{"formula": "Os2Al3", "sg": "I4/mmm", "case": "antisite disorder, long-range order parameter 0.00, where 1 is ordered and 0 random, begun with parallel moments", "xc": "DFT (PBEsol)", "remark": "the lattice partly rebuilt itself on relaxing; a cell changed shape, which a film might not allow", "closest Os···Os contact [angstrom]": 2.46, "minimum Os–Al nearest-neighbor distance [angstrom]": 2.39, "closest Al···Al contact [angstrom]": 2.42}
{"formula": "elementary step CCN(ads) → CN(ads) + C(ads) on tetragonal WSi2(112) with Si termination", "xc": "r2SCAN+rVV10//rev-vdW-DF2", "remark": "the same calculation in rev-vdW-DF2 missed its lab check", "activation energy from the adsorbed reactant [eV]": 1.87}